First-principles data

Formula	System	Method	Remark	+4/0 CTL referenced to the VBM of amorphous In$_2$O$_3$ [eV]	+2/+1 CTL referenced to the VBM of amorphous In$_2$O$_3$ [eV]
oxygen vacancy with incorporated sulfur near the interface between amorphous HfO$_2$ and the amorphous In$_2$O$_3$ beneath it	at a depth of 2.4 Å in amorphous In$_2$O$_3$ from interface 1	r²SCAN	one site in one model; one charge is only metastable; the glass itself may hold the carrier; includes a wider rearrangement of the stack; its depth differs with its charge; the same calculation in HSE06 missed its lab check	1.30	1.78